Calculated properties

Within HSE06 on r2SCAN geometries, a Zn atom (bonded to 4 O; 3.70 Å from the defect) at an O vacancy (charge +2; the missing O was bonded to 2 In and 1 Zn; nearest metals Zn at 2.8 Å, In at 2.9 Å, Zn at 3.2 Å, In at 3.3 Å and Ga at 3.6 Å) in amorphous InGaZnO4 of low density (5.53 g/cm³) (remark: such values missed their lab check; a learned potential made the glass) is found to have a ⁶⁷Zn quadrupolar coupling constant C_Q of 11.7 MHz.